Simulation summary

DFT-r2SCAN gives Ge<sub>4</sub>Si<sub>3</sub> (Cm) a unit-cell parameter a of 17.14 angstrom, a lattice constant b of 3.940 angstrom and a length of lattice vector c of 9.635 angstrom.
DFT-r2SCAN predicts that Ga substituting for B in Sc2Rh5ZnB2 (P4/mbm) (1 in 8) has a unit-cell parameter a of 9.288 angstrom, a length of lattice vector c of 3.100 angstrom, an average bond length at the dopant site (6 nearest neighbors) of 2.379 angstrom and a relative change in mean atomic volume of 2.298 %.
DFT-r2SCAN gives SnGe<sub>2</sub>Si<sub>2</sub> (P-1) a unit-cell parameter a of 4.066 angstrom, a lattice constant b of 5.749 angstrom and a length of lattice vector c of 10.73 angstrom.
DFT-r2SCAN gives chromium on the gold site (Cr<sub>Au</sub>) in A15 Ta<sub>3</sub>Au (Pm-3n) (1 in 8) a unit-cell parameter a of 5.197 angstrom, an average bond length at the dopant site (12 nearest neighbors) of 2.826 angstrom and a relative change in mean atomic volume of -0.711 %.
DFT-r2SCAN gives MgPb<sub>3</sub>S<sub>2</sub>Se<sub>2</sub> (R3m) a unit-cell parameter a of 4.150 angstrom and a length of lattice vector c of 41.46 angstrom.
DFT-r2SCAN predicts that palladium on the copper site (Pd<sub>Cu</sub>) in NbMo<sub>4</sub>Pt<sub>2</sub>Cu (P-4m2) (1 in 4) has a unit-cell parameter a of 4.952 angstrom, a length of lattice vector c of 5.039 angstrom, an average bond length at the dopant site (14 nearest neighbors) of 2.892 angstrom and a relative change in mean atomic volume of 0.549 %.
DFT-r2SCAN gives phosphorus on the selenium site (P<sub>Se</sub>) (site 1 of 2) in Pd<sub>5</sub>Se<sub>4</sub> (P2<sub>1</sub>/c) (1 in 16) a unit-cell parameter a of 6.655 angstrom, a lattice constant b of 4.630 angstrom, a length of lattice vector c of 11.15 angstrom, an average bond length at the dopant site (4 nearest neighbors) of 2.330 angstrom and a relative change in mean atomic volume of -0.826 %.
DFT-r2SCAN gives AlB<sub>2</sub>N<sub>3</sub> (Pm) a unit-cell parameter a of 4.816 angstrom, a lattice constant b of 2.730 angstrom and a length of lattice vector c of 6.693 angstrom.